Formula; Symmetry; System; Functional; Result
FeNiV6; Pm-3, cubic; -; r2SCAN; "shear elastic modulus 108 GPa; modulus of elasticity 274 GPa"
defect chalcopyrite mercury selenogallate; -; -; AFQMC on cohesion (against r2SCAN+rVV10); change in cohesive energy on going from DFT to auxiliary-field QMC -0.09 eV per atom
AuCu3-type In3U; -; -; r2SCAN; "shear elastic modulus 44 GPa; modulus of elasticity 108 GPa"
scheelite-type yttrium vanadate; I41/a, tetragonal; (114) surface plane; r2SCAN; surface energy σ 1.0 J/m²